Calculated properties

Q: What does B2GP-PLYP-D3(BJ)//ωB97X-D3(BJ) give for the gas-phase electron-impact dissociative ionization e + ClCO → CCl⁺ + O + 2e (remark: not checked against measurements)?
A: The thermochemical threshold energy at 0 K is 16.11 eV.

Task: estimate the B2GP-PLYP-D3(BJ)//ωB97X-D3(BJ) result for the gas-phase dissociative electron attachment e⁻ + Si(OH)(OtBu)3 → Si(OH)(OtBu)2⁻ + OtBu (remark: not checked against measurements).
Answer: thermochemical threshold energy at 0 K 4.25 eV

Task: estimate the B2GP-PLYP-D3(BJ)//ωB97X-D3(BJ) result for the gas-phase dissociative ionization e⁻ + Ta(NtBu)H3 → TaH3⁺ + NtBu + 2 e⁻ (remark: not checked against measurements).
Answer: thermochemical threshold energy at 0 K 14.70 eV

Q: What does CCSD(T)//ωB97X-D3(BJ) give for dissociative electron attachment to gas-phase Sb(NH2)2 forming NH2⁻ and Sb(NH2) (remark: not checked against measurements; a ground state's spin is unsure)?
A: The thermochemical threshold energy at 0 K is 1.86 eV.

Task: estimate the PBE0-D3(BJ)//ωB97X-D3(BJ) result for the gas-phase dissociative ionization e⁻ + TiPhCl3 → TiPhCl2 + Cl⁺ + 2 e⁻ (remark: not checked against measurements).
Answer: thermochemical threshold energy at 0 K 17.09 eV

Q: What does B2GP-PLYP-D3(BJ)//ωB97X-D3(BJ) give for the gas-phase dissociative ionization e⁻ + PPhCl2 → PPhCl⁺ + Cl + 2 e⁻ (remark: not checked against measurements)?
A: The thermochemical threshold energy at 0 K is 10.63 eV.

Q: What does B2GP-PLYP-D3(BJ)//ωB97X-D3(BJ) give for electron-impact ion-pair formation of N⁺ and Cl⁻ from gas-phase NCl (remark: not checked against measurements)?
A: The thermochemical threshold energy at 0 K is 13.64 eV.

Q: What does ωB97M-V//ωB97X-D3(BJ) give for the O-loss channel forming ReO2(OH)⁻ in DEA to gaseous ReO3(OH) (remark: not checked against measurements)?
A: The thermochemical threshold energy at 0 K is 3.75 eV.

Q: What does ωB97M-V//ωB97X-D3(BJ) give for the gas-phase ion-pair formation e⁻ + Zr(vinyl)Cl3 → ZrCl3⁻ + C2H3⁺ + e⁻ (remark: not checked against measurements; a ground state's spin is unsure)?
A: The thermochemical threshold energy at 0 K is 10.42 eV.

Q: What does B2GP-PLYP-D3(BJ)//ωB97X-D3(BJ) give for the gas-phase ion-pair formation e⁻ + CH3OO → OCH3⁺ (rearranged) + O⁻ + e⁻ (parent molecule: methylperoxyl radical) (remark: not checked against measurements)?
A: The thermochemical threshold energy at 0 K is 8.25 eV.

Q: What does B2GP-PLYP-D3(BJ)//ωB97X-D3(BJ) give for dissociative electron capture by gaseous GeH2(NH3) to form atomic hydrogen and GeH(NH3)⁻ (a loose cluster of fragments) (remark: not checked against measurements)?
A: The thermochemical threshold energy at 0 K is 2.46 eV.

Q: What does ωB97M-V//ωB97X-D3(BJ) give for I⁺ fragment ion production via e⁻ + BClI2 → BClI + I⁺ + 2e⁻ in the gas phase (remark: not checked against measurements)?
A: The thermochemical threshold energy at 0 K is 13.69 eV.